Simulation summary

We ran DFT-r2SCAN on monoclinic yttrium pentaphosphide (P2<sub>1</sub>/m, no. 11) and found that its shear modulus is 46 GPa and its Young's modulus (Y) is 114 GPa.

We ran r²SCAN+U on triclinic LiMoO(PO<sub>4</sub>) (P-1, no. 2) and found that its shear modulus is 50 GPa and its Young's modulus (Y) is 126 GPa.

When monoclinic double perovskite Sr<sub>2</sub>MnTeO<sub>6</sub> is calculated with r²SCAN+U, the shear modulus is 63 GPa and the Young's modulus (Y) is 162 GPa.

We ran DFT-r2SCAN on monoclinic Y<sub>5</sub>ScN<sub>6</sub> (C2/m, no. 12) and found that its shear modulus is 131 GPa and its Young's modulus (Y) is 315 GPa.